Simulation summary

MoO₃-II in P2₁/m, monoclinic, two-dimensional structure, thickness 1 layer / vdW-DF-cx / ionization potential 8.29 eV [measured: MoO3 (Pnma): ionisation energy = 9.5 eV]
β-Y2Si2O7 in C2/m, (110) surface, 16.1 Å film / DFT-LDA / ionization potential 6.67 eV
1T-HfS2 in P-3m1, sheet, 1 layer / optB88-vdW / ionization potential 6.58 eV
WMoSe₄ in C2/m, monoclinic, two-dimensional structure, thickness 1 layer / rev-vdW-DF2 / ionization potential 5.38 eV
WSTe in P3̄m1, trigonal, two-dimensional structure, 2-layer / PBE+D3(BJ) / ionization potential 3.57 eV
rhombohedral GeTe(112̄0), 4.2 Å thick layer / HSE06@PBE / ionization potential 4.54 eV
CaAsTe₃ in R3̄, rhombohedral, two-dimensional structure, thickness 1 layer / r2SCAN+D4 / ionization potential 5.93 eV
Tl₂VCS(112̄0) in P6̄m2, hexagonal, 3.4 Å thick layer / r2SCAN+rVV10 / ionization potential 3.70 eV
Ga2AlP2As in P3m1, (11-20) surface, 7.8 Å film / GGA-PBE / ionization potential 5.37 eV
Mg5Zn2O7 in C2/m, (100) surface, 9.4 Å film / GGA-PBEsol / ionization potential 4.68 eV
Al₅InTeSe₃S₂, two-dimensional structure / GGA-PBE (remark: doubtful) / ionization potential 5.41 eV
GePb₃C₃Sn(112̄0) in P3m1, trigonal, 3.9 Å thick layer / GGA-PBEsol / ionization potential 4.77 eV
La3LuO6 in Cm, (010) surface, 3.8 Å film / GGA-PBE / ionization potential 4.09 eV
InGaAs₂(112̄0) in P3m1, trigonal, 8.4 Å thick layer / HSE06+D3(BJ) / ionization potential 5.50 eV
lonsdaleite (C) in P6₃/mmc, hexagonal, (0001) surface plane, 6.2-Å-thick slab passivated with hydrogen / LAK / ionization potential 3.66 eV
Bi₂O₂Te, (101)-oriented film, thickness ≈ 8 Å, indices referred to the ordered cell, As substituted for the outermost Bi / r2SCAN+D3(BJ) / ionization potential 5.54 eV